GGA-PBE gives MnBi2P2I2 [R-3m] (-1.5% biaxial strain in the (0001) plane) a largest spin moment on one atom of 4.066 μB. GGA-PBEsol predicts that Zr3N2 [R-3m] has a calculated band gap of 0.00 eV. r²SCAN predicts that tetragonal Sr₃FeVO₇ [I4mm, #107] has a magnetic moment of 0.01 μB per atom. GGA-PBEsol predicts that Ti2PdZn [P4/mmm] (+2% biaxial strain in the (001) plane) has a lowest optical phonon at the zone centre (negative if imaginary) of 126.4 cm⁻¹. GLLB-SC gives BiAsSe2Te [R3m] (remark: doubtful) an electron effective mass of 0.14 electron masses. GGA-PBE predicts that rock-salt zinc oxide [Fm-3m, #225] ((111) biaxial strain, ε_∥ = +2%, ε_⊥ = 0) has an energy relative to the unstrained cell of 8.914 meV/atom and a mean in-plane stress, positive in tension of 7.046 GPa. GGA-PBE predicts that Mn3Fe3Ge2 [R-3m] (remark: doubtful) has a lattice constant a of 4.059 Å, a lattice constant c of 19.87 Å, a density of 8.391 g/cm³ and a mean distance to the nearest neighbour of 2.468 Å. LDA predicts that monoclinic Ga₆P₅As [Cm, #8] has a calculated band gap of 0.57 eV.